Calculated properties

When Ag2BaS2 [I4/mmm, no. 139] is calculated with hybrid DFT (HSE06), the calculated min. direct gap is 1.997 eV.

When Ca4GeSe5 [I4, no. 79] is calculated with DFT (r2SCAN), the lowest ω_opt(Γ) (< 0 if imaginary) is 50.87 cm^-1.

We ran DFT-PBEsol on Cu4PtLa [F-43m, no. 216] and found that its resistivity ρ at 300 K is 28.0 μΩ cm.

We ran hybrid DFT (HSE06) on SnAl4O8 [C2/m, no. 12] and found that its calculated band gap is 5.46 eV.

We ran PET-OMat-S (machine-learned potential) on HgZn2S3 [C2] and found that its enthalpy of formation is -0.45 eV/atom.

We ran DFT-PBEsol on Al5PAsSb3 [Imm2, no. 44] (under 1 GPa pressure) and found that its calculated band gap is 0.86 eV.

We ran DFT-PBEsol on CdLa2O2 [I4/mmm, no. 139] (in the unit cell of La2ZnO2) (remark: without LO-TO splitting) and found that its highest Γ-point phonon frequency is 401 cm^-1.

When AlAu2Ce [Fm-3m, no. 225] is calculated with PBEsol+SOC, the calculated band gap is 0.00 eV.